monoclinic V3AlBi (P21/m) by r2SCAN+rVV10 => mean atomic volume 19 Å³/atom